DFT-r2SCAN predicts that neutral V_Sb (site 2 of 2) in ordered AlAs0.25Sb0.75 (space group #121) (periodic cell with 32 atoms) has an average displacement of first-nearest-neighbor atoms away from the defect site of -0.271 Å and a maximum host-atom displacement Δr_max of 0.368 Å.
r2SCAN+D3(BJ) gives neutral V_O in L-FOSb (periodic cell with 24 atoms) an average displacement of first-nearest-neighbor atoms away from the defect site of -0.067 Å and a maximum host-atom displacement Δr_max of 0.332 Å.